First-principles data

At the PBE level, Au2SbAsO8 in C2, monoclinic (remark: doubtful: the cell and its end members may not have kept one structure) shows a mixing energy relative to AuAsO4 and AuSbO4 in the C2/c structure of 44.12 meV per atom.